1. YAu5Al2 (Immm): DFT-r2SCAN states at the Fermi level 0.32 per eV per atom
2. Mg5Pt4Ag (P4/mmm): DFT-r2SCAN states at the Fermi level 0.22 per eV per atom
3. LaNb2N3 (Immm): DFT-r2SCAN states at the Fermi level 0.39 per eV per atom
4. Ta3Se8Br6 (P-1): r2SCAN+rVV10 states at the Fermi level 0.057 per eV per atom
5. Y3IrGa3Ge2 (P-62m): DFT-r2SCAN states at the Fermi level 0.22 per eV per atom
6. Pd4GaBi5 (C2/m): DFT-r2SCAN states at the Fermi level 0.39 per eV per atom
7. La3Rh6Sb2 (Im-3m): DFT-r2SCAN states at the Fermi level 0.50 per eV per atom
8. Mg3Ag2Ga4 (C2/m): DFT-r2SCAN states at the Fermi level 0.27 per eV per atom
9. Co2Rh3Ir3 (Immm): DFT-r2SCAN states at the Fermi level 0.96 per eV per atom
10. TiGaAl4 (Cmc21): DFT-r2SCAN states at the Fermi level 0.48 per eV per atom
11. Mn2Pd2Au3 (C2/m): DFT-r2SCAN states at the Fermi level 0.27 per eV per atom
12. Hf3Zr3NiBi2 (P-62m): DFT-r2SCAN states at the Fermi level 0.63 per eV per atom
13. ScNiGa (C2/m): DFT-r2SCAN states at the Fermi level 0.61 per eV per atom
14. Hf3TiZn4 (P4/mmm): DFT-r2SCAN states at the Fermi level 0.23 per eV per atom
15. Co3In4 (R-3m): DFT-r2SCAN states at the Fermi level 0.59 per eV per atom
16. Tl2AgCrS4 (C2/c): r2SCAN+rVV10 states at the Fermi level 0.25 per eV per atom
17. Sr2Sn2Bi (Cmmm): r2SCAN+rVV10 states at the Fermi level 0.29 per eV per atom
18. MgZr6Bi (Amm2): DFT-r2SCAN states at the Fermi level 0.92 per eV per atom
19. TiVCrMn (P4mm): DFT-r2SCAN states at the Fermi level 0.83 per eV per atom
20. Rb3Li2AgF9 (P-3m1): DFT-r2SCAN states at the Fermi level 0.43 per eV per atom
21. SmIr2Ge2 (P4/nmm): DFT-r2SCAN states at the Fermi level 0.47 per eV per atom
22. CaZn4Ge2 (P2/m): DFT-r2SCAN states at the Fermi level 0.20 per eV per atom
23. BaY2Zn6 (P6/mmm): DFT-r2SCAN states at the Fermi level 0.57 per eV per atom
24. EuMgPb2 (P4/mmm): DFT-r2SCAN states at the Fermi level 0.49 per eV per atom